Compound, Space group, Case, Theory, Remark, Result
amorphous WO3 surface (4.1 OH nm⁻²) representing the native oxide on W compared with the amorphous SiO2 surface (4.1 OH nm⁻²), -, "initial uptake of (ethylcyclopentadienyl)(pyrrolyl)ruthenium with no inhibitor, precursor partial pressure 10 Pa", transition-state theory on rev-vdW-DF2//r²SCAN+rVV10 (no better than guessing on published processes), "this method missed its lab check on sticking probabilities; first steps on ideal surfaces, not a film's selectivity; one patch of a glass that a learned potential made; the limits are for a further step that takes 1 s or no time; the slab has a lower form; this approach missed its lab check on selectivity; uptake on SiO2 is rough", lower limit of log10 of the uptake rate on oxidised W over that on SiO2 at 150 °C 0.0; upper limit of log10 of the uptake rate on oxidised W over that on SiO2 at 150 °C 6.9
clean Cu(111), -, "reaction Hf(NMe2)4 → C8H23HfN4* + H* (by C-H scission; Hf(NMe2)4 = tetrakis(dimethylamido)hafnium) at a full inhibitor layer of thiophene (bound by thiophene → C4H3S* + ½ H2; 4.7 per nm²), 1.48 nm² periodic slab model", r²SCAN+rVV10, "not checked against measurements; an unconfirmed saddle; the inhibitors move aside, over an unknown barrier", E_TS − E(separated reactants) 1.26 eV; activation energy from the adsorbed state 1.87 eV
a 5-atom Ru cluster on bare monoclinic HfO2(-111), -, unreacted with the surface, DFT-PBEsol, the same calculation in r2SCAN+rVV10 missed its lab check, energy of the heaped or upright form less the flat-lying form -1.25 eV
Mo, "Im-3m, #229", "migration of a substitutional Ni impurity atom into a neighboring V_Mo, jump distance 2.73 Å, fractional displacement (0.5, 0.5, 0.5)", r²SCAN + a wind-force scattering model, this method missed its lab check; its sign is often wrong in transition metals, "electromigration wind-force coefficient K, Z*_wind × ρ, with j parallel to the jump vector (negative = force in the direction of electron flow) -136 μΩ-cm"
the gas-phase dissociation V(vinyl)Cl3 → V(vinyl)Cl2 + Cl, -, -, r²SCAN-D4//ωB97X-D3(BJ), not checked against measurements, ΔE_diss(0 K) 3.57 eV
gaseous CH3I, -, -, PBE0-D3(BJ), -, electric dipole moment 1.72 D; HOMO level -7.31 eV; calculated energy difference between the LUMO and the HOMO 6.37 eV; zero-point vibrational correction 96.2 kJ mol⁻¹; S°_298 253 J/(mol K); harmonic vibrational frequency of the most intense IR band 1278 cm-1
clean Rh(111), -, "surface Rh atom (bonded to H and 9 Rh; level with the adsorbate-free surface's top heavy atom; one of 3 alike) beside reacted HBr (split into Br (on Rh) and H (on Rh)), coverage = 1.01/nm2", r²SCAN on r²SCAN+rVV10 geometries, other products may be lower, "Rh Bader charge (ground state) -0.01 e; QTAIM charge of Rh in the presence of the core hole, including the hole's charge -0.12 e; spread of the Rh 3d5/2 initial-state shifts across like atoms (highest minus lowest) 0.10 eV"
oxygen vacancy (V_O) in a-InGaZnO4, -, averaged over O sites with 1 Ga + 2 Zn neighbours, DFT (r2SCAN), a learned potential made the glass; not checked against measurements, "relative energy with respect to the average oxygen site, charge +2 -0.07 eV"
CuAl2, I4/mcm, "free-standing 0.75 nm thick (101) film, 12 atomic layers, both faces Al-terminated and cut 0.34 Å above the next Cu layer, with 4.3 H atoms/nm² adsorbed in an ordered layer on the top face", DFT (r2SCAN), not checked against measurements, "energy of adsorption per hydrogen atom from 1/2 H2, negative when bound, neglecting zero-point vibrations -0.40 eV"
amorphous In-Ga-Zn oxide (In:Ga:Zn = 5:1:3), -, "O atom (bonded to 2 In and 2 Zn; 2.81 Å from the defect) at an O vacancy holding two H (charge 0; as two H on metals; the missing O was bonded to 3 In and 1 Zn; nearest metals In at 1.9 Å, In at 2.5 Å, In at 2.5 Å, Zn at 2.6 Å and In at 3.6 Å)", DFT (r2SCAN), not checked against measurements; a learned potential made the glass; with the core hole its sign may differ, "initial-state O 1s core-level shift (CLS) from the mean O binding energy in the defect-free film 0.49 eV; O 1s binding energy shift in the initial-state approximation, relative to the same atom without the defect 0.27 eV"
hexagonal La2O3, "P-3m1, #164", "V_La center, N↑ − N↓ equivalent to 1 μB at q = 0 and 0 μB at q = -1, higher-lying local minimum at q = -1", HISS, the same atoms are lower as another defect; such values missed their lab check, free-to-bound emission linewidth at 0 K (electron capture in charge state 0) 0.56 eV
"Si0.5Ge0.5(100), with OH on each dimer's Si and H on its Ge, on alternate sides of the row", -, "etch step (*Ge)(*GeH)(*Si)Si(OH) + H2O(g) + H2O(g) → (*Ge)(*Si)Si(OH)2 + *GeH2 + H2O(g) (H2O breaking the Si-Ge dimer bond, with a second H2O as the proton's relay), at the Si that starts bonded to O at 1.66, Si at 2.36, Ge at 2.40 and Ge at 2.46 Å, whose 2.46 Å bond breaks, 1.22 nm² cell", r²SCAN+rVV10, one random arrangement of the alloy, zero-point vibrational energy (ZPVE) correction to the barrier height from the adsorbed state -0.05 eV; change in zero-point energy from the separated reactants to the transition state 0.13 eV; zero-point energy correction to the co-adsorption energy of the two reactant molecules 0.18 eV; change in zero-point energy from isolated reactants to isolated products 0.00 eV
"dissociative ionization of gaseous MoO2H2 by electron impact to give rearranged MoO2H⁺, neutral H and 2 outgoing electrons", -, -, r²SCAN-D4//ωB97X-D3(BJ), not checked against measurements, thermochemical threshold at 0 K 11.30 eV
isolated neutral N–Si atom pair, -, "lowest electronic state found, head-on collision, vs. center-of-mass energy", scalar-relativistic PBE0, not checked against measurements, internuclear separation at closest approach for E = 1000 eV 0.305 Å
H-decorated O vacancy near the interface of amorphous SiO2 on amorphous InGaZnO4 (interface model 2), -, "1.2 Å deep in a-InGaZnO4, measured from interface 1", TASK, one site in one model; the glass itself may hold the carrier; the passivant doesn't stay bonded at the defect; the defect moves or rebonds away from this site; an unsure charge correction; its depth differs with its charge; the same calculation in HSE06 missed its lab check, thermodynamic charge-state transition energy (+3/+1) measured from the valence band top of amorphous InGaZnO4 2.29 eV
amorphous In-Ga-Zn oxide (In:Ga:Zn = 10:1:1), -, "In atom (neighbours O at 2.14, 2.19, 2.19, 2.21 and 2.28 Å; H at 1.82 Å; nearest metal Ga at 3.12 Å; 1.82 Å from the defect) at interstitial H (charge -1; as H on metal; nearest metals In at 1.8 Å, In at 2.1 Å, In at 2.9 Å, In at 2.9 Å and In at 3.2 Å)", HSE06 ΔSCF on r²SCAN geometries, "not checked against measurements; a learned potential made the glass; usually not the lowest form at this charge; without the cell's charged background, about 0.2 eV higher per unit of positive charge", In 3d core-level binding energy shift relative to the In average in the defect-free film -0.19 eV
isolated neutral Se–Xe atom pair, -, "CM-frame energies, classical scattering off the repulsive wall of the lowest electronic state found", scalar-relativistic PBE0, not checked against measurements, momentum-transfer cross section at 100 eV 5.34 Å²; momentum-transfer cross section at 300 eV 3.28 Å²; momentum-transfer cross section at 1000 eV 1.79 Å²; momentum-transfer cross section at 3000 eV 0.931 Å²
wurtzite-type ZnO with sodium substituted on 4.17% and scandium on 4.17% of the cation sites, -, "zero pressure, one Zn44Na2Sc2O48 SQS", DFT (LDA), the same calculation in r2SCAN+rVV10 missed its lab check, "ordinary component of the high-frequency dielectric tensor, E ⊥ c 4.74; electronic contribution-only relative permittivity ε_∞,33, 3 ∥ c 4.82"
the reaction Me-amd* + O* → CH3NC(CH3)NCH2* + OH* on Ru(10-15), -, "Me-amd: N,N'-dimethylacetamidinate", r²SCAN+rVV10//rev-vdW-DF2, not checked against measurements, reaction energy for separately adsorbed reactants and products 0.24 eV
clean (110) surface of NiAl, -, "surface Al atom (bonded to 6 Ni and 4 Al, and to C of the adsorbate; level with the adsorbate-free surface's top heavy atom) beside reacted InMe3 (split into C2H6In (on Al and Ni) and CH3 (on Al and Ni)), coverage = 1.08/nm2", PBEsol ΔSCF on r²SCAN+rVV10 geometries, "its lab check passed, but had no case like this; its calibration, in a metal, may not carry over; other products may be lower", "Al 2p3/2 binding energy (referenced to the Fermi level, calibrated to one measured line) 72.70 eV"
aqueous cleavage of the Si-Ge bond of Si(OSiH3)2(GeH3)-GeH3 (a cluster model of SiGe under its native oxide) by F⁻, -, "with 3 extra explicit water molecules and 1 M etchant, via an associative route", ωB97M-V/C-PCM//B3LYP-D4, "this method missed its lab check; rough, as its top isn't a saddle; ωB97M-V's barriers for Ge and SiGe are far above those from measured etch rates", "activation free energy at 25 °C (largest rise from the reactants or any earlier minimum) 50.3 kJ mol⁻¹; log10 k (Eyring, per bond, k in s⁻¹, 25 °C, 1 M etchant) 4.0"
gas-phase dissociation Cu(acac)(PH3)⁺ → Cu(PH3)⁺ + acac, -, acac: acetylacetonato, ωB97M-V//ωB97X-D3(BJ), not checked against measurements; the double hybrid and the other functionals disagree, ΔE_diss(0 K) 2.83 eV
"In-Ga-Zn oxide (amorphous, 1:3:6 metal atomic ratio)", -, "Zn atom (bonded to 4 O at 1.86 to 2.11 Å), defect-free, melt-quenched sample 1", DFT (r2SCAN), such values missed their lab check; a learned potential made the glass, ⁶⁷Zn quadrupole coupling C_Q (eQV_zz/h) 27.2 MHz; η_Q 0.86
the gas-phase reaction CF2CO → CF2 + CO, -, -, CCSD(T)//PBE0-D3(BJ), not checked against measurements, reaction enthalpy Δ_rH at T = 298 K -5.8 kJ mol⁻¹